Computed values

We ran PET-MAD-S 1.6 (machine-learned potential) on Cu8Se [I4/mmm] (remark: without LO-TO splitting) and found that its highest zone-center phonon frequency is 208 cm-1. We ran r²SCAN on a Ca atom occupying a Sr lattice site in strontium iridium germanide SrIrGe2 [#15] (1 in every 8 substituted) and found that its substitution energy is 0.1 eV.